Computed values

AgNa$_{4}$I$_{5}$(11$\bar{2}$0) slab (R$\bar{3}$m), 6.7 Å film / DFT (PBEsol) / electron affinity 2.7 eV
AuKBr$_{3}$(100) slab (C2/m), 10.8 Å film / DFT (PBEsol) / electron affinity 4.9 eV
Pb3CdTe4 (R-3m), (11-20) surface, 4.5 Å film / HSE06 hybrid DFT / electron affinity 3.6 eV
SnZrHf$_{2}$S$_{8}$ (Pm), two-dimensional crystal, 1 layer / vdW-DF-C09 / electron affinity 5.8 eV
RbNaSe (P4/nmm), (100) surface, 9.6 Å film / MGGAC / electron affinity 1.0 eV
NbInO$_{3}$ (R$\bar{3}$), two-dimensional crystal, 4 layers / r2SCAN meta-GGA / electron affinity 3.4 eV
PtK$_{2}$(111) slab (Fm$\bar{3}$m), 8.6 Å film / r2SCAN meta-GGA / electron affinity 1.3 eV
Sn$_{2}$CaSe$_{3}$(010) slab (C2/m), 12.7 Å film / HISS / electron affinity 4.2 eV